Computed values

Measurements on undoped Cu2SrO2 (tetragonal, I41/amd) find an optical gap of 3.3 eV (direct, approximate). With DD-RSH-CAM, we obtain for a substitutional boron impurity at the copper site in Cu2SrO2 (I41/amd) (B doping level: 5%) a computed widest gap near the Fermi level of 3.069 eV and a computed gap between filled and empty levels of 3.069 eV.

Calculations on a V_O^0 center (site 1 of 5) in Lu2GeSiO7 (Cm) (33-atom simulation cell) with hybrid DFT (HSE06) yield a computed widest gap near the Fermi level of 5.003 eV and a computed gap between filled and empty levels of 5.003 eV.

Calculations on P substituting for N (site 1 of 3) in Zn2SnGeN4 (Pmn21) (1 in 16) with DFT (PBEsol) yield a computed widest gap near the Fermi level of 0.210 eV and a computed gap between filled and empty levels of 0.210 eV.

With BEEF-vdW, we obtain for a N_O center in Ra2YOsO6 (Fm-3m) (1 in every 18 substituted) (remark: not the ground state) a computed widest gap near the Fermi level of 0.767 eV and a computed gap between filled and empty levels of 0.000 eV.